DFT results

compound  space group  case  theory  VBM depth below vacuum [eV]
(11-20) In2Ga2BAs5 surface  R3m, no. 160  4.0 Å film  v2-sregTM  5.42